crystal & symmetry & theory & remark & calculated band gap [eV] & observed \\
\hline
KNaS2O7 & P1 & HSE06 hybrid DFT & - & 7.23 & - \\
NaLiGeS3 & Cc & r2SCAN+rVV10 & - & 2.14 & - \\
hexagonal MoPo2 & #194 & r2SCAN+D4 & - & 0.78 & - \\
S4I & P2/c & r2SCAN+D4 & - & 2.17 & - \\
BaSiF6 & R-3 & DD-r2SCANH with spin-orbit coupling & - & 14.20 & - \\
Li2HPO4·2H2O & P1 & r2SCAN+rVV10 & - & 6.08 & - \\
LiTaOsAl & F-43m & DFT (PBE) & - & 0.00 & - \\
monoclinic NaBe(CO3)(OH) & #4 & HSE06 hybrid DFT & - & 7.03 & - \\
cubic Co2W3Si & #227 & r2SCAN meta-GGA & - & 0.00 & - \\
orthorhombic ReGdCaO6 & #21 & r2SCAN meta-GGA & - & 1.25 & - \\
Pb(BF4)F & P-421m & r2SCAN meta-GGA & - & 5.52 & - \\
GaTeBr & P-3m1 & r2SCAN+rVV10 & - & 1.83 & - \\
monoclinic GeBr3 & #12 & HSE06+D3 & - & 3.79 & - \\
monoclinic V2F7 & #13 & r2SCAN+D4 & - & 0.74 & - \\
hexagonal InBaO2F & #187 & r2SCAN meta-GGA & - & 2.45 & - \\
tetragonal HgTl2GeS4 & #121 & DD-RSH-CAM with spin-orbit coupling & - & 1.51 & - \\
rhombohedral Hg3Lu2Sr2O8 & #166 & r2SCAN meta-GGA & - & 2.68 & - \\
tetragonal B2O3 & #92 & HSE06 hybrid DFT & - & 7.70 & B2O3 (phase not stated): band gap 9.0 eV \\
tetragonal La2O6S & #121 & HSE06 hybrid DFT & - & 6.73 & La2O6S (monoclinic, C2/c): band gap 5.3 eV \\
Gd2CuO4 & I4/mmm & r2SCAN+rVV10 & - & 0.31 & optical gap 1.36 eV \\
Mg2ScTaO6 & R3 & HSE06 hybrid DFT & - & 6.15 & - \\
tetragonal Fe13Pr6Sb & #140 & r2SCAN meta-GGA & 4f levels left out & 0.00 & - \\
trigonal Ru2P2O7 & #162 & r2SCAN meta-GGA & - & 0.41 & - \\
K3CrS4 & P-421c & r2SCAN meta-GGA & - & 0.00 & - \\